Calculated properties

Formula; Case; Theory; Result
OH/H-diamond(111) adsorption system (one H per top C atom); coverage 1.14 per nm², reacted: OH2 (with H from the surface, unbound); r2SCAN+rVV10; "net Bader charge of the original adsorbate species -0.61 e; ΔE_vac on adsorption 0.46 eV; absolute Hirshfeld spin moment of the adsorbate 0.05 Bohr magnetons"
InMe3 adsorbed on bare rutile GeO2(110); coverage 0.93 per nm², reacted: split into InC2H6 (on O) and CH3 (on Ge), 1 In-C bond opened; r2SCAN+rVV10; "net Bader charge of the original adsorbate species 0.50 e; ΔE_vac on adsorption -1.54 eV"